Computed values

* Ru (P6_3/mmc), Al_Ru–S_Ru defect pair, 3.63 Å pair in a 96-site cell, parent sites 3.79 Å apart, 2 host atoms common to both first shells: r²SCAN minimum S-Ru distance 2.35 Å, displacement of S from the ideal lattice site 0.52 Å